{"formula": "Co2Pt3", "sg": "I4/mmm", "case": "(110) surface, 3.8 Å film", "xc": "HSE12s", "magnetic moment per atom [μB per atom]": 1.21}
{"formula": "monoclinic CaPtSi", "sg": "P2₁/c, No. 14", "case": "(010) face, d_slab = 5.7 Å", "xc": "MS1", "density of states within about 0.2 eV of the Fermi energy [states/eV per atom]": 0.412}
{"formula": "hexagonal MgRuO₃", "sg": "P6₃22, No. 182", "xc": "PBEsol", "compression modulus [GPa]": 133}
{"formula": "ZrP", "sg": "R3m", "case": "neutral P vacancy (site 2 of 2), 28-atom cell", "xc": "HSE06", "density of states within about 0.4 eV of the Fermi energy [states/eV per atom]": 0.280}
{"formula": "hexagonal MgB₂", "case": "gallium at the boron position, site fraction 1/48", "xc": "HSE06", "remark": "doubtful: it includes the strain energy of another functional's geometry", "substitution energy [eV]": 2.28}
{"formula": "NaScBi2O6", "sg": "R3", "xc": "SevenNet-0 (machine-learned potential)", "C44 [GPa]": 39.32, "Hill-averaged Poisson ratio": 0.306}
{"formula": "MnFeNi6", "sg": "P4/mmm", "case": "neutral Ni vacancy (next to 4 Fe and 8 Ni), 32-atom cell, from the pure elements", "xc": "optPBE-vdW", "remark": "doubtful: it includes the strain energy of another functional's geometry", "defect formation enthalpy ΔHf [eV]": 1.42}
{"formula": "Co5Ni4", "sg": "I4/mmm", "case": "neutral Co vacancy (next to 6 Co and 6 Ni), 27-atom cell, Co-rich", "xc": "N12", "remark": "doubtful: it includes the strain energy of another functional's geometry", "defect formation enthalpy ΔHf [eV]": 1.96}
{"formula": "hexagonal RbAlPH", "sg": "P6₃mc, No. 186", "case": "arsenic at the phosphorus position, site fraction 1/18", "xc": "HSE06", "computed largest energy gap near the Fermi level [eV]": 2.921, "computed highest occupied to lowest unoccupied eigenvalue gap [eV]": 2.921}
{"formula": "trigonal In₇GaTe₃Se₅", "sg": "P3m1, No. 156", "case": "neutral tellurium-on-indium antisite defect (site 2 of 7), 48-atom simulation cell", "xc": "MS1", "computed largest energy gap near the Fermi level [eV]": 0.226, "computed highest occupied to lowest unoccupied eigenvalue gap [eV]": 0.226}
{"formula": "tetragonal Cr₃Mn₄", "sg": "I4/mmm, No. 139", "xc": "HSEsol", "density of states within about 0.2 eV of the Fermi energy [states/eV per atom]": 0.694}
{"formula": "monoclinic SrP₃", "sg": "C2/m, No. 12", "case": "tin at the phosphorus position (site 2 of 4), site fraction 1/24", "xc": "HSE06", "remark": "doubtful", "substitution energy [eV]": 1.08}
{"formula": "tetragonal Hf₄ZrFe₅", "sg": "P4/mmm, No. 123", "case": "(101) face, d_slab = 9.1 Å", "xc": "r²SCAN", "remark": "doubtful: it includes the strain energy of another functional's geometry", "surface energy σ [J m-2]": 2.97}
{"formula": "monoclinic Ir₂Ni₈Zn", "sg": "C2/m, No. 12", "case": "platinum at the iridium position, site fraction 1/6", "xc": "HSE06", "substitution energy [eV]": -0.16}
{"formula": "trigonal PdNiIn₃", "sg": "P3̄m1, No. 164", "case": "(101̄0) face, d_slab = 15.4 Å", "xc": "LDA", "workfunction [eV]": 4.47}
{"formula": "rhombohedral NiPtO₃", "sg": "R3̄, No. 148", "xc": "HSE06", "remark": "not the ground state", "computed electronic band gap [eV]": 3.26}
{"formula": "orthorhombic RbNa₂As", "sg": "Pmmn, No. 59", "xc": "PET-MAD-S 1.6 (machine-learned potential)", "remark": "doubtful: it relaxed to a cell whose proportions differ from the given one's by over 8%", "compression modulus [GPa]": 16}
{"formula": "tetragonal Ta₈Mo", "sg": "I4/mmm, No. 139", "case": "(110) face, d_slab = 13.9 Å", "xc": "r²SCAN", "workfunction [eV]": 4.83}
{"formula": "WMoRu5Ag", "sg": "Amm2", "xc": "HSE06", "average volume per atom [Å³ per atom]": 14.1}
{"formula": "orthorhombic MgAg₂TeSe₄", "sg": "Imma, No. 74", "case": "(110) face, d_slab = 11.1 Å", "xc": "PBEsol", "surface energy σ [J m-2]": 0.33}
{"formula": "tetragonal zircon BiVO₄", "sg": "I4₁/amd, No. 141", "case": "lithium at the vanadium position, 12.5% Li doping", "xc": "r²SCAN+D3(BJ)", "computed largest energy gap near the Fermi level [eV]": 1.251, "computed highest occupied to lowest unoccupied eigenvalue gap [eV]": 0.322}
{"formula": "VZn3Ga3", "sg": "R-3m", "case": "neutral Zn-on-V antisite, 28-atom cell", "xc": "MS-B86bl", "density of states within about 0.4 eV of the Fermi energy [states/eV per atom]": 0.308}
{"formula": "tetragonal SrAuZnSi₂", "sg": "I4̄m2, No. 119", "case": "(100) face, d_slab = 6.4 Å", "xc": "N12", "density of states within about 0.2 eV of the Fermi energy [states/eV per atom]": 0.424}
{"formula": "monoclinic AlSBr", "sg": "C2/m, No. 12", "case": "cadmium at the aluminum position, site fraction 1/12", "xc": "SCAN+rVV10", "remark": "doubtful: it includes the strain energy of another functional's geometry", "substitution energy [eV]": 2.97}